Computed values

hybrid DFT (HSE06) predicts that the S_C-Mg_C complex in cubic diamond (carbon) (charge -1, spin 1/2, about Cs symmetry, nucleus: C with 4 C at 1.47 to 1.57 Å, 2.89 Å from the atom with the most spin, mean of 2 alike) (remark: this charge is never the stable one; probably depends on the cell's size) has a principal ¹³C hyperfine value (smallest in size) of 30.7 MHz, a principal ¹³C hyperfine value (middle in size) of 31.3 MHz, a principal ¹³C hyperfine value (largest in size) of 32.7 MHz and a core-polarization part of the isotropic ¹³C hyperfine coupling of 0.88 MHz.